Calculated properties

lutetium sesquisulfide (Fddd, orthorhombic), cell parameters taken from Y2S3 | DFT (PBEsol) | lowest zone-center optical phonon frequency (negative if imaginary) 41.17 cm⁻¹ | mean electronic dielectric constant ε∞ 6.194 | mean long-wavelength refractive index 2.489
TaCrC (P3m1), +0.75% biaxial strain in the (11-20) plane | DFT (PBEsol) | lowest zone-center optical phonon frequency (negative if imaginary) 197.6 cm⁻¹
ordered Rb0.5Li0.5Br (Immm, orthorhombic) | DFT (PBEsol) | lowest zone-center optical phonon frequency (negative if imaginary) 21.57 cm⁻¹ | mean electronic dielectric constant ε∞ 2.815 | mean long-wavelength refractive index 1.678
Cd1 Pd1 Rh1 Sc1 (F-43m, cubic), cell parameters taken from ScRhNiCd | DFT-LDA | lowest zone-center optical phonon frequency (negative if imaginary) 166.6 cm⁻¹
Ca1 Cd1 Cu4 O6 (Pmm2, orthorhombic), (100)-plane biaxial strain: -1.5% | DFT (PBEsol) | lowest zone-center optical phonon frequency (negative if imaginary) 80.15 cm⁻¹
As2 Cd1 P2 Sn2 Zn1 (C2, monoclinic), uniaxial strain ∥ [001]: +3%, transverse dimensions constant | DFT (PBEsol) | lowest zone-center optical phonon frequency (negative if imaginary) 59.26 cm⁻¹
Hg5STe4 (Imm2) | Stillinger-Weber (force field) | lowest zone-center optical phonon frequency (negative if imaginary) 33.32 cm⁻¹
FeAlF5 (Immm) | MACE-MPA-0 (machine-learned potential) | lowest zone-center optical phonon frequency (negative if imaginary) 69.74 cm⁻¹